Hf substituting for Mg (Hf_Mg) in spinel MgV2O4 [Fd-3m, no. 227] (1 out of 4) was studied in r²SCAN (remark: not the ground state), where its density of states within about 0.4 eV of the Fermi energy equals 0.292 states/eV per atom, its spin polarization near EF equals 99.71 %, its M_tot per cell equals 18 Bohr magnetons and its maximum site-projected spin moment equals 2.136 Bohr magnetons.
HfNi4P2(001) surface [P42/mnm, no. 136] (5.3 Å thick) was studied in HSE06, where its work function equals 4.5 eV.
Within HSE12s, a (100)-oriented film of TlCu3Se2 (thickness of about 14 Å, with substitution of the outermost Se by S) is found to have a conduction band minimum below the vacuum level of 3.5 eV.
WMo2Se3Te3 [Cm] was studied in rev-vdW-DF2 (remark: doubtful), where its me* equals 0.53 m_0.
Zn substituting for Pt (Zn_Pt) (site 1 of 5) in Pt12AuSb3 [P4/mmm, no. 123] (1 out of 24) was studied in PBEsol, where its substitution energy E_sub equals -0.9 eV.
Within vdW-DF2, NaF3(11-20) surface [R-3m, no. 166] (5.6 Å thick) is found to have an ionization potential of 8.2 eV.
WSn3S5Se3 [Cm, no. 8] was studied in rev-vdW-DF2, where its density of states within about 0.4 eV of the Fermi energy equals 0.410 states/eV per atom.
VAu3(100) surface [P4/nmm, no. 129] (7.8 Å thick) was studied in HSE06, where its work function equals 4.6 eV.
Within PET-OMat-S (machine-learned potential), Pb substituting for Ga (Pb_Ga) in TiGa2F8 [C2/m, no. 12] (1 out of 6) is found to have a substitution energy E_sub of 0.9 eV.
A neutral Au vacancy defect (v_Au) (site 4 of 7) in Au14CuIn [Amm2, no. 38] (32-atom supercell) was studied in PBEsol, where its density of states within about 0.4 eV of the Fermi energy equals 0.302 states/eV per atom.
The (010) surface of Mg3Zn3S5Se [Cm] (5.9 Å film) was studied in mTASK, where its ionization potential equals 6.1 eV.
Ni2Ag2In5Bi(11-20) surface [P3m1, no. 156] (9.0 Å thick) was studied in HISS (remark: doubtful: it includes the strain energy of another functional's geometry), where its surface energy equals 0.6 J m⁻².
Within PBEsol, NaMg2InSe4 [I-42m] is found to have a wavenumber of the lowest-lying optical phonon at the Brillouin zone centre (negative if imaginary) of 59.38 1/cm.
Neutral interstitial N (N_i) in SrLaRh2N2 [P-4m2, no. 115] (24-atom supercell, referenced to the pure elements) was studied in PBEsol, where its ΔEf equals 1.0 eV.
SrH2PbO2Br2(010) surface [Cm, no. 8] (6.0 Å thick) was studied in HSE06, where its conduction band minimum below the vacuum level equals 1.8 eV.
Within r²SCAN, Fe substituting for Ru (Fe_Ru) (site 2 of 3) in BiRu3O6 [R3, no. 146] (1 out of 9) (remark: doubtful: the cells may be in different spin or electronic states, so their differences needn't come from the stated change) is found to have a density of states within about 0.4 eV of the Fermi energy of 0.495 states/eV per atom and a M_tot per cell of 4.319 Bohr magnetons.
Mn2Pd6Ag(100) surface [C2/m, no. 12] (8.2 Å thick) was studied in r²SCAN (remark: not the ground state), where its mean NN distance equals 2.658 Å, its distance between the top and bottom atomic planes of the slab equals 6.728 Å and its separation of the closest pair of atoms equals 2.624 Å.
Within HISS, Sb substituting for Sn (Sb_Sn) in zeta-Cu10Sn3 [P63/m, no. 176] (1 out of 6) is found to have a density of states within about 0.4 eV of the Fermi energy of 0.158 states/eV per atom.
Sr substituting for La (Sr_La) in NaLaS2O8 [P-1, no. 2] (1 out of 4) was studied in PBEsol, where its unit cell dimension a equals 6.440 Å, its lattice parameter b equals 6.777 Å, its unit-cell edge length c equals 7.121 Å, its average bond length at the dopant site (10 nearest neighbors) equals 2.656 Å and its per-atom volume change ΔV/V0 equals 1.277 %.
Within HSE06, Ga2Al6B8CN15 [P1, no. 1] is found to have a calculated largest Eg near the Fermi energy of 2.536 eV and a maximum site-projected spin moment of 0.366 Bohr magnetons.
Within r²SCAN, a neutral N interstitial in Ti3HfCN3 [Pm-3m] (32-atom cell, from the pure elements) is found to have a ΔEf of 2.9 eV.
Within HSE06, the (10-10) surface of Sc4RuCu2Ga [R-3m] (3.9 Å film) (remark: doubtful: it includes the strain energy of another functional's geometry) is found to have a surface energy of 1.6 J m⁻².
Within LDA, a neutral H interstitial defect (H_i) in MgMnBi2S4Cl2 [C2/m, no. 12] (30-atom supercell, referenced to the pure elements) (remark: not the ground state; doubtful: it includes the strain energy of another functional's geometry) is found to have a ΔEf of 1.0 eV.
Al substituting for Si (Al_Si) (site 3 of 3) in NbSi7C8 [P-4m2, no. 115] (1 out of 14) was studied in GFN1-xTB (tight binding), where its density of states within about 0.4 eV of the Fermi energy equals 0.336 states/eV per atom.